DFT results

According to r2SCAN+rVV10, a surface Ga atom (bonded to 4 O, and to F of the adsorbate; 1.8 Å below the adsorbate-free surface's top heavy atom) beside intact adsorbed MoF6 on hydroxylated β-Ga2O3(010) surface with 5.8 terminal and 5.8 bridging OH groups per nm² (adsorbed at a surface density of 0.73 × 10¹⁴ per cm²) (remark: at best metastable, as a reacted form is lower; a bond of the surface opens) has a minimum bond distance r_min(Ga–O) of 1.84 Å, a Ga-O bond length (max) of 2.05 Å and a distance from surface Ga to the bonded F atom of the adsorbate of 2.01 Å.